Task: estimate the rev-vdW-DF2//r²SCAN+rVV10 result for the reaction N-H* + HfCl4 → N-HfCl3* + HCl at a full inhibitor layer of CF3COOH (bound by CF3COOH + NH2* → C2O2F3* + NH3; 3.4 per nm²) on amorphous Si₃N₄ film surface with NH₂ and NH site densities of 4.3 and 4.3 nm⁻², respectively (1.16 nm² supercell) (remark: not checked against measurements; its edge-sharing tetrahedra may be unusually reactive; one patch of a glass that a learned potential made; the slab has a lower form).
Answer: final-state energy with products adsorbed, relative to reactants at infinite separation 0.53 eV and reaction energy including product desorption, relative to the separated reactants 0.37 eV

Task: estimate the ωB97X-D3(BJ) result for the gas-phase reaction Si(CH3)3(OCH3) + Si(OH)(CH3)(OSiH3)2 → Si(CH3)(OSiH3)2(OSi(CH3)3) + CH3OH (second reactant: a molecular model of a silanol beside a methyl; surface modeled: a low-k organosilicate).
Answer: Δ_rS(298 K, 1 bar) -36.2 J/(mol K) and ZPE correction to ΔH_rxn 2.9 kJ mol⁻¹